| Compound | System | Theory | Remark | Activation barrier relative to the adsorbed state [eV] |
|---|---|---|---|---|
| amorphous Al$_2$O$_3$ slab terminated by 7.2 F per nm² | reaction F* + aniline → NHPh* + HF, in-plane cell area 1.11 nm² | HSE06-D3(BJ)//r²SCAN+rVV10 | r2SCAN+rVV10 missed its lab check on barriers; includes a rearrangement of the surface; one patch of a glass that a learned potential made; the slab has a lower form | 2.25 |